{"formula": "monoclinic HgPb₂S₄Sn", "sg": "P2/m, No. 10", "xc": "r2SCAN meta-GGA", "remark": "doubtful: the cell and its end members may not have kept one structure", "energy of mixing from Pb3SnS4 and Hg3SnS4 in the Cmmm structure [meV/atom]": 30.52}